Crystal & Symmetry & Case & Method & RPBE adsorption energy of H [eV] & DFT-RPBE OH adsorption energy [eV] & ΔE(*H) − ΔE(*OH) (GGA-RPBE) [eV] \\
\hline
rutile molybdenum dioxide & P4$_{2}$/mnm & (110) facet & RPBE & -0.74 & -0.737 & 0.00 \\